DFT results

| Formula | Symmetry | Functional | Remark | Hole effective mass (harmonic mean over directions) [m_e] |
|---|---|---|---|---|
| Rb<sub>2</sub>KTaNb<sub>2</sub>O<sub>9</sub> | P3m1 | DFT-PBEsol | doubtful | 1.660 |